r2SCAN+rVV10 run on (001) Pd4Se surface (space group P-421c), slab thickness = 11.3 Å (remark: doubtful: it includes the strain energy of another functional's geometry) finished: surface energy = 1.56 J/m2
DFT (PBE) run on (110) RuCoAl2 surface (space group P4/mmm), slab thickness = 8.2 Å (remark: doubtful: it includes the strain energy of another functional's geometry) finished: surface energy = 2.18 J/m2
PET-OMat-S (machine-learned potential) run on (110) L10 NiPd surface (space group P4/mmm), slab thickness = 7.7 Å finished: surface energy = 1.77 J/m2
PET-MAD-S 1.6 (machine-learned potential) run on (110) Nb2WMo2 surface (space group C2/m), slab thickness = 12.7 Å finished: surface energy = 2.96 J/m2
DFT (PBEsol) run on WTiO4 (space group Imm2), (100) surface, 6.0 Å film finished: surface energy = 0.63 J/m2
r2SCAN meta-GGA run on (110) Si2CGe surface (space group Pmc21), slab thickness = 15.1 Å (remark: doubtful: it includes the strain energy of another functional's geometry) finished: surface energy = 0.67 J/m2
rVV10 run on InGaAlN3 (space group P21), (001) surface, 14.7 Å film (remark: doubtful: it includes the strain energy of another functional's geometry) finished: surface energy = 2.19 J/m2
PET-OMat-S (machine-learned potential) run on (110) ordered TiGa0.5Al0.5 surface (space group Pmmm), slab thickness = 6.9 Å finished: surface energy = 1.52 J/m2
DFT (PBEsol) run on (010) dialuminum triselenide surface (space group Cc), slab thickness = 13.4 Å finished: surface energy = 0.42 J/m2
SevenNet-l3i5+D3(BJ) (machine-learned potential) run on stishovite (silicon(IV) oxide), (001) surface, slab thickness = 9.4 Å finished: surface energy = 2.97 J/m2 [measured: SiO2 (amorphous): mean surface energy = 0.26 J/m² (siloxane (Si-O-Si) surface)]
DFT (PBEsol) run on (100) niobium(IV) oxide surface (space group C2/m), slab thickness = 6.1 Å finished: surface energy = 1.42 J/m2
DFT (PBE) run on (110) zinc telluride surface, slab thickness = 6.4 Å (remark: doubtful: it includes the strain energy of another functional's geometry) finished: surface energy = 0.31 J/m2 [measured: surface energy = 0.56 J/m² ((110) face, fracture energy, fracture experiments)]
DFT-LDA run on (010) MnCoSi surface (space group Pnma), slab thickness = 5.3 Å finished: surface energy = 2.99 J/m2
PBE+D3(BJ) run on (0001) BaPb3 surface (space group R-3m), slab thickness = 22.6 Å (remark: doubtful: it includes the strain energy of another functional's geometry) finished: surface energy = 0.63 J/m2
EAM (force field) run on (10-10) AuAg surface (space group R-3m), slab thickness = 5.1 Å finished: surface energy = 1.05 J/m2
DFT (PBE) run on Ta2AsP (space group Imm2), (010) surface, 3.4 Å film finished: surface energy = 1.74 J/m2
WC run on (11-20) sodium bismuth disulfide surface (space group R-3m), slab thickness = 4.0 Å (remark: doubtful: it includes the strain energy of another functional's geometry) finished: surface energy = 0.31 J/m2
DFT (PBE) run on (100) ordered Zr0.6Ti0.4N surface (space group C2/m), slab thickness = 3.5 Å finished: surface energy = 1.82 J/m2
DFT (PBEsol) run on BaSn5 (space group P6/mmm), (11-20) surface, 8.0 Å film finished: surface energy = 0.56 J/m2
r2SCAN meta-GGA run on (10-11) 3R-calcium disilicide surface, slab thickness = 16.1 Å (remark: doubtful: it includes the strain energy of another functional's geometry) finished: surface energy = 1.05 J/m2
DFT (PBEsol) run on (100) lutetium nickel borocarbide surface (space group I4/mmm), slab thickness = 3.4 Å (remark: doubtful: it includes the strain energy of another functional's geometry) finished: surface energy = 2.69 J/m2
PET-OMat-S (machine-learned potential) run on (100) beta-gallia surface, slab thickness = 6.0 Å finished: surface energy = 0.41 J/m2
EAM (force field) run on (11-20) WCo surface (space group P-6m2), slab thickness = 8.1 Å finished: surface energy = 2.41 J/m2
DFT-LDA run on MgZnSSe (space group P3m1), (11-20) surface, 12.1 Å film (remark: doubtful: it includes the strain energy of another functional's geometry) finished: surface energy = 0.44 J/m2